| Crystal | Space group | System | Theory | Calculated smallest direct gap [eV] |
|---|---|---|---|---|
| SrCdYTaO6 | F-43m | on the lattice of SrMgYTaO6 | PBEsol+SOC | 1.848 |